Calculated properties

When the La_Zr–Cl_O center in monoclinic zirconia in P2_1/c, no. 14 is calculated with PBE0 (remark: the host may rearrange around Cl_O(+3); the host may rearrange around La_Zr(+1)), the binding energy of the complex (isolated defects minus complex) for Cl_O^••• + La_Zr^• ⇌ (Cl_O–La_Zr)^•••• is 0.90 eV.
When the monoclinic MgAl4O7(100) surface in C2/c, no. 15 (outermost layer O, subsurface Al) is calculated with r2SCAN meta-GGA, the E − E_VBM of occupied surface states is 0.41 eV and the isotropic surface stress f (tensile positive) is -3.3 N/m.
We ran HSE06 hybrid DFT on the V_N–C_B center in cubic boron nitride (remark: C_B–v_N(-2) can rearrange into a lower defect; the host may rearrange around C_B–v_N(-2); C_B–v_N can rearrange into a lower defect; v_N can rearrange into a lower defect) and found that its binding energy of the complex (isolated defects minus complex) for Fermi energy at the conduction band edge is 3.54 eV.
We ran r²SCAN with HSE06 band edges on Zr_Sc in ReO3-type scandium fluoride and found that its free-to-bound emission linewidth at 300 K (hole capture in charge state 0) is 0.74 eV.
When the Ga–Ge antisite pair in orthorhombic Ga2GeO5 in Pnnm, no. 58 (charge: 0) is calculated with r2SCAN meta-GGA, the ΔE for site exchange of a nearby atom pair is 0.46 eV.
We ran r²SCAN with HSE06 band edges on O vacancy in Al2O3 in Pbcn (site 4c at 0 0.95 0.25) (remark: further charges may be stable) and found that its free-to-bound emission linewidth at 300 K (hole capture in charge state +1) is 0.90 eV.
When the (0001) surface of HfRu3Ga2 in P-3m1 (ending in half a plane of Ru over Ga) is calculated with r2SCAN meta-GGA, the γ_surf is 2.42 J m-2.
We ran r2SCAN meta-GGA on the triclinic calcium magnesium pyrophosphate(101) surface in P-1, no. 2 (outermost layer 2 O, subsurface Mg) and found that its γ_surf is 0.47 J m-2.
We ran r2SCAN meta-GGA on the tetragonal BaLa2MnS5(112) surface in I4/mcm, no. 140 (outermost layer half a layer of Mn2S2, subsurface S, from the bulk band edges) and found that its VBM depth below vacuum is 5.22 eV.
When Cl on O's site in C7H14N2O4 in P-1 (site 2i at 0.37 0.53 0.31) is calculated with r²SCAN+rVV10 with HSE06 band edges, the trap level Et − Ev (0/+1) is 3.43 eV and the trap depth Ec − Et (0/+1) is 2.56 eV.
We ran HSE06 hybrid DFT on Ta_i in rhombohedral antimony telluride in R-3m, no. 166 and found that its trap level Et − Ev (+2/+3) is 0.30 eV and its trap depth Ec − Et (+2/+3) is 0.15 eV.
When the tetragonal Sc2RuAu(100) surface in P4/mmm, no. 123 (outermost layer half a layer of Sc, subsurface RuAu) is calculated with r2SCAN meta-GGA, the γ_surf is 2.04 J m-2.
When F on O's site next to Hf on Ge's site in alpha-quartz GeO2 in P3121 is calculated with HSE06 hybrid DFT, the metastable trap level Et − Ev (0/+1) is 4.81 eV and the metastable trap depth Ec − Et (0/+1) is 0.66 eV.
When the (011) surface of SrLuCuSe3 in Cmcm (ending in Cu over Se) is calculated with r2SCAN meta-GGA, the γ_surf is 0.51 J m-2.
We ran r²SCAN with HSE06 band edges on V_B in rhombohedral Ba2MgB6O12 in R-3, no. 148 and found that its no-phonon line energy for electron trapping by the defect in charge state -1 is 3.79 eV, its Franck–Condon shift for electron capture at charge -1 is 4.36 eV, its average phonon energy for electron capture in charge state -1 is 47 meV, its HR factor S, lower limit (e⁻ capture, charge state -1) is 92.9 and its classical CC-diagram barrier to nonradiative electron trapping by a defect of charge -1 is 0.02 eV.
When Cl_O in scheelite-type scandium vanadate is calculated with r²SCAN with HSE06 band edges (remark: further charges may be stable), the number of unpaired electrons (q = +1) is 0.00 and the number of unpaired electrons (q = 0) is 1.